Computed values

| Crystal | Space group | Case | Theory | Calculated E_gap [eV] |
|---|---|---|---|---|
| C2Hf8N3(100) surface | C2/m, No. 12 | slab thickness = 10.5 Å | HSE | 0.0 |
| intermetallic LaYIrGa(010) surface | Amm2, No. 38 | slab thickness = 6.2 Å | HSE | 0.0 |